Computed values

Calculations on Te incorporated on the Si sublattice in cubic perovskite strontium metasilicate (substituted fraction x = 1/8) with DFT (PBEsol) yield a theoretical largest Eg near the Fermi energy of 3.838 eV and a theoretical highest occupied to lowest unoccupied eigenvalue gap of 3.838 eV.
Calculations on Zn incorporated on the Ni sublattice in Ca4Ni (space group #166) (substituted fraction x = 1/7) with r2SCAN+rVV10 yield a substitutional energy of -0.1 eV.
With SevenNet-l3i5 (machine-learned potential), we obtain for HgZn2SSe2 (space group #119) a B0 of 54 GPa.
With revM11, we obtain for N incorporated on the O sublattice (site 1 of 3) in trivanadium heptaoxide (space group #59) (substituted fraction x = 1/28) (remark: doubtful) a theoretical largest Eg near the Fermi energy of 8.135 eV and a theoretical highest occupied to lowest unoccupied eigenvalue gap of 8.135 eV.
Calculations on the (010) face of VMo3 (space group #71) (6.5 Å thick) with N12 yield a work function of 4.5 eV.
With MS-B86bl, we obtain for a (001) film of Nb2VC2 (about 11 Å thick (on the ordered crystal's own axes), with Cr for the outermost V) a magnetic moment per atom of 0.3 Bohr magnetons per atom.
Calculations on the (0001) surface of Mo2Cr (space group P-3m1) (5.3 Å film) with DFT-LDA (remark: doubtful: it includes the strain energy of another functional's geometry) yield a specific surface energy of 3.4 J/m^2.
Calculations on CdZn4SeS3Te (space group #5) with DFT (PBEsol) yield a cell volume per atom of 22 A^3/atom.
Calculations on V substituting for Ta (site 4 of 4) in Ta4MoS10 (space group R3m) (8.33% V) with PBEsol+DMFT yield a highest long-lived on-site d-electron moment in the paramagnetic (PM) phase of 1.226 μB and a maximum equal-time d-shell moment of 2.071 μB.
With HSE06 hybrid DFT, we obtain for Cu4Hg2Si2Te3S5 (space group Pm) a theoretical band gap of 0.8 eV.
Calculations on a neutral P-on-N antisite defect in Al8NP7 (space group #115) (64-atom supercell, referenced to the pure elements) with DFT (PBEsol) yield a defect formation enthalpy ΔHf of 0.7 eV.
Calculations on a neutral Sc vacancy (site 3 of 4) in Sc8N5 (space group R-3m) (52-atom cell, Sc-rich) with PET-OMat-S (machine-learned potential) yield a defect formation enthalpy ΔHf of 4.8 eV.
Calculations on face-centered cubic platinum with vdW-DF2 yield an electronic DOS in a window of about ±0.4 eV centered on the Fermi energy of 1.764 states/eV per atom.
Calculations on a neutral Zr vacancy (next to 12 Co and 4 Zr) in Zr3NbCo8 (space group Cm) (36-atom cell) with HSE12s yield an electronic DOS in a window of about ±0.4 eV centered on the Fermi energy of 0.702 states/eV per atom.
With DFT (PBEsol), we obtain for the (11-20) face of CsAgTeCl6 (space group #149) (6.9 Å thick) a theoretical Eg (direct) of 2.161 eV.
Calculations on TaMnNiRh5 (space group Pmmm) with r2SCAN+rVV10 (remark: doubtful: it includes the strain energy of another functional's geometry) yield an E_f of -0.4 eV/atom.
With r2SCAN+D3(BJ), we obtain for a sheet of TaCoTe2 (space group #14) (1L nanosheet) a theoretical band gap of 0.0 eV.
With DFT-LDA, we obtain for Cu3Ga3S2O4 (space group P-1) (remark: doubtful: it includes the strain energy of another functional's geometry) an energy relative to the composition-weighted average of CuGaO2 and CuGaS2 in their R-3m forms of 61.53 meV atom⁻¹.
Calculations on the (110) surface of WRhPt3Ni (space group Cmcm) (8.1 Å film) with r2SCAN meta-GGA yield a work function of 4.9 eV.
Calculations on neutral interstitial Sb in HfZrCSb (space group #186) (32-atom supercell, referenced to the pure elements) with DFT (PBEsol) (remark: doubtful: two programs disagree under PBEsol) yield a defect formation enthalpy ΔHf of 7.3 eV.
With r2SCAN+D3(BJ), we obtain for Li substituting for Ru in hcp Ru (space group P63/mmc) (1 in 36) an electronic DOS in a window of about ±0.4 eV centered on the Fermi energy of 0.792 states/eV per atom.
Calculations on the (110) face of cadmium(II) telluride (space group #61) (9.0 Å thick) with HSE06 hybrid DFT yield an avg. NN distance rNN of 2.781 angstrom, a geometric slab thickness excluding atomic radii of 7.559 angstrom and a closest atom–atom distance of 2.720 angstrom.
With DFT (PBEsol), we obtain for SrY2Ni4Ga2 (space group #12) a cell volume per atom of 18 A^3/atom.
With optPBE-vdW, we obtain for RuNiCu8Al2 (space group #156) an electronic DOS in a window of about ±0.4 eV centered on the Fermi energy of 0.583 states/eV per atom.